DFT results

monoclinic C5H4AgF3N2O3S (space group C2/c) by r²SCAN+rVV10 -> me* (DOS) 7.0 m₀, effective density of states in the conduction band at room temperature 4.7e+20 per cm³, E_CB2 − E_CB1 0.00 eV, mh 5.4 m₀, mdh* 6.9 m₀, effective density of states at the valence band edge at room temperature 4.6e+20 per cm³
rhombohedral CrSbS2 (space group R-3m) by r²SCAN -> average Bader volume of Cr 9.4 Å³, average Bader volume of Sb 29.1 Å³, average Bader volume of S 22.8 Å³
trigonal Ta2NbFe8Ga (space group P3m1) by r²SCAN -> avg. Bader charge (Ta) 0.91 e, avg. Bader charge (Nb) 0.94 e, avg. Bader charge (Fe) -0.34 e, avg. Bader charge (Ga) 0.00 e
Rb3CeF7 (space group Cm) by r²SCAN -> calculated electronic band gap 3.34 eV
cubic Cu7Zn (space group Fm-3m) by r²SCAN -> ε″ (interband, 0.5 eV) 53, ε″ (interband, 0.75 eV) 14, ε″ (interband, 1 eV) 6.1, ε″ (interband, 1.25 eV) 3.6, ε″ (interband, 1.5 eV) 2.3, ε″ (interband, 2 eV) 5.7
monoclinic LiTlVI6 (space group C2) by HSE -> highest V on-site moment magnitude within atom-centered spheres 1.97 μ_B
hexagonal V4NiAuC2 (space group P-6m2) by r²SCAN -> Curie temperature TC 30 K, magnetic transition temperature from mean-field theory (MFT) 37 K, paramagnetic Curie–Weiss temperature 37 K, energy width of the spin-wave spectrum 121 meV
trigonal CaGeF6 (space group P312) by HSE -> calculated electronic band gap 8.92 eV